[PBE+D4] monoclinic SbTeI (P2₁/c): calculated smallest direct gap = 0.844 eV
[HSE06 hybrid DFT] rhombohedral ordered ScIn₀.₅Ga₀.₅Se₃ (R3), +3% biaxial strain in the (0001) plane: calculated smallest direct gap = 1.405 eV
[GW (G₀W₀@PBE)] tetragonal AlNbO₄ (P-4m2), at 4 GPa: calculated smallest direct gap = 3.524 eV
[GLLB-SC] rhombohedral SrSnS₃ (R3m), at 6 GPa: calculated smallest direct gap = 1.404 eV